{"formula": "W2Se3Te", "case": "sheet, +1.5% uniaxial strain in its plane, at right angles to a shortest lattice vector", "xc": "PBE0@PBE", "computed direct gap Eg,dir [eV]": 2.445}
{"formula": "ordered GeS0.5Se0.5", "case": "2D form", "xc": "LDA", "electron affinity χ [eV]": 3.5}
{"formula": "ordered In0.5Al0.5P", "sg": "P-4m2", "case": "on the lattice of GaAlP2", "xc": "GGA-PBEsol", "elastic tensor component C33 [GPa]": 143.6, "elastic tensor component C44 [GPa]": 44.99}
{"formula": "SnGeSi2O8", "sg": "Imm2", "case": "+0.5% uniaxial strain along [010]", "xc": "r²SCAN", "a [angstrom]": 6.149, "b [angstrom]": 6.339, "unit cell dimension c [angstrom]": 5.732, "mass density [g/cm3]": 5.581, "average distance from each atom to its closest neighbor [angstrom]": 1.802, "minimum distance from Ge to its nearest neighbors [angstrom]": 1.876}
{"formula": "GaInAl2N4", "sg": "P2/m", "xc": "GGA-PBEsol", "average nearest-neighbor distance at the 6-coordinate Ga site [angstrom]": 2.167}
{"formula": "Pb6Zn2S3Se5", "sg": "Pm", "xc": "GGA-PBEsol", "atomic volume [Å³ per atom]": 26}
{"formula": "HT-LiCoO2", "xc": "HSE03", "computed E_gap [eV]": 3.9}
{"formula": "Mn2SbBr", "sg": "R3m", "xc": "r²SCAN+rVV10", "net magnetic moment μ [μ_B/atom]": 0.0}
{"formula": "ScInBN3", "sg": "P3m1", "xc": "LAK", "conduction-band effective mass [m₀]": 0.41}
{"formula": "NiSb2", "sg": "Pnnm", "xc": "TPSS", "computed E_gap [eV]": 0.0}
{"formula": "BiSbSe3", "sg": "P2_1/m", "xc": "PW91", "remark": "doubtful: it includes the strain energy of another functional's geometry", "energy difference ΔE with respect to the R3m arrangement having 33% dissimilar-atom pairs [meV/atom]": -4.852}
{"formula": "In3GaP3Sb", "sg": "Pmm2", "xc": "WC", "atomic volume [Å³ per atom]": 26}